{"compound": "monoclinic ordered Cd0.5Zn0.5Te0.25Se0.75", "space_group": "C2, monoclinic", "method": "r²SCAN+rVV10", "formation energy from the elements [eV per atom]": -0.70}
{"compound": "Sr2Mn3O8", "space_group": "C2/m", "method": "DFT-r2SCAN", "formation energy from the elements [eV per atom]": -2.47}
{"compound": "orthorhombic anhydrous cadmium sulfate", "space_group": "Cmcm, orthorhombic", "method": "DFT-HSE06", "formation energy from the elements [eV per atom]": -1.45, "measured": "CdSO4 (Pmn21): formation enthalpy = -222 kcal/mol (298 K)"}
{"compound": "HgGa4As4Se", "space_group": "R3m", "method": "HSE06+D3", "formation energy from the elements [eV per atom]": -0.39}
{"compound": "rhombohedral MgCsH3", "space_group": "R-3m, rhombohedral", "method": "DFT-r2SCAN", "formation energy from the elements [eV per atom]": -0.34}
{"compound": "tetragonal Bi3SnZnLa2", "space_group": "P-4m2, tetragonal", "method": "r²SCAN+rVV10", "formation energy from the elements [eV per atom]": -0.72}
{"compound": "tetragonal Ga2Cu2Er", "space_group": "P4/nmm, tetragonal", "method": "DFT-r2SCAN", "formation energy from the elements [eV per atom]": -0.47}
{"compound": "orthorhombic Ti3SrBa2O9", "space_group": "Cmm2, orthorhombic", "method": "DFT-r2SCAN", "formation energy from the elements [eV per atom]": -3.42}
{"compound": "monoclinic V3O8H", "space_group": "P2_1/m, monoclinic", "method": "r²SCAN+rVV10", "formation energy from the elements [eV per atom]": -2.30}
{"compound": "orthorhombic MgSrBaP2", "space_group": "Cmc2_1, orthorhombic", "method": "r²SCAN+rVV10", "formation energy from the elements [eV per atom]": -1.20}
{"compound": "rhombohedral TcAg2Cl6", "space_group": "R-3, rhombohedral", "method": "r²SCAN+rVV10", "formation energy from the elements [eV per atom]": -0.91}
{"compound": "cubic SiAs4Se8", "space_group": "F-43m, cubic", "method": "r²SCAN+rVV10", "formation energy from the elements [eV per atom]": -0.17}